| Crystal | Case | Functional | Remark | Result |
|---|---|---|---|---|
| hydroxyl-covered anatase TiO₂(001) with a terminal OH density of 4.7 × 10¹⁴ cm⁻² | C atom (in C4H9O; bonded to O and 3 C) of the adsorbed product of the step OH* + tBuOH → OtBu* + H2O, coverage 0.78 per nm² | r2SCAN+rVV10 | the real surface's full reconstruction is left out; the product may have lower forms | carbon–oxygen bond length 1.46 Å; d(C–C) 1.52 Å; height above the topmost non-hydrogen atom of the adsorbate-free surface 1.6 Å |
| Ir(111)-(2×2)-O (θ = 1/4, fcc sites) | C atom (in CO; bonded to O, and to Ir of the surface) of reacted Cr(CO)6 (split into C4CrO4 (on Ir), CO2 (with O from the slab, with no bond to the surface) and CO (on Ir)), coverage 0.98 per nm² | r2SCAN+rVV10 | other products may be lower | carbon–oxygen bond length 1.15 Å; adsorbate–substrate bond distance d(C–Ir) 1.84 Å; height above the topmost non-hydrogen atom of the adsorbate-free surface 0.8 Å |
| uncovered (111) face of copper | C atom (bonded to O and 3 C; one of 4 alike) of intact adsorbed Hf(OtBu)4, coverage 0.67 per nm² | r2SCAN+rVV10 | - | carbon–oxygen bond length 1.42 Å; C-C bond length (min) 1.52 Å; d_max(C–C) 1.53 Å; height above the topmost non-hydrogen atom of the adsorbate-free surface 4.3 Å |
| bare W(110) | C atom (in CO; bonded to O, and to 3 W of the surface) of reacted COS (split into CO (on W) and S (on W)), coverage 0.88 per nm² | r2SCAN+rVV10 | other products may be lower | carbon–oxygen bond length 1.28 Å; closest C–W contact distance to the surface 1.96 Å; maximum bond length r_max(C–W_surf) 2.34 Å; height above the topmost non-hydrogen atom of the adsorbate-free surface 1.4 Å |
| clean TiN(100) | C atom (bonded to O and Co, and to Ti of the surface; one of 2 alike) of intact adsorbed CoCp(CO)2, coverage 0.86 per nm² | r2SCAN+rVV10 | partly dissociated, with a bond stretched by over 18% | carbon–oxygen bond length 1.16 Å; carbon–cobalt bond length 1.74 Å; adsorbate–substrate bond distance d(C–Ti) 2.63 Å; height above the topmost non-hydrogen atom of the adsorbate-free surface 2.5 Å |